Task: estimate the PBEsol ΔSCF on r2SCAN+rVV10 geometries result for a surface In atom (bonded to 5 O, and to F of the adsorbate; 0.8 Å below the adsorbate-free surface's top heavy atom; one of 2 alike) beside reacted XeF2 (split into FXe (on O) and F (on In)) on adsorbate-free In2O3(111) in the bixbyite structure (at a coverage of 0.56/nm²) (remark: its lab check passed, but had no case like this; other products may be lower).
Answer: ΔBE(In 3d5/2) vs. the substrate peak 0.15 eV